Computed values

the reaction MoCl4(g) → Mo(s) + 2 Cl2(g) was studied in ωB97M(2) with measured sublimation enthalpies (remark: the same calculation in ωB97M-V missed its lab check), where its enthalpy change of the reaction at 298 K equals 3.64 eV.
the reaction Rh(EtCp)(cod)(g) + 39/2 HCHO(g) → Rh(s) + 39/2 CO(g) + 15 CH4(g) (cod: 1,5-cyclooctadiene) was studied in ωB97M-V with measured sublimation enthalpies (remark: this method missed its lab check), where its enthalpy change of the reaction at 298 K equals -13.71 eV.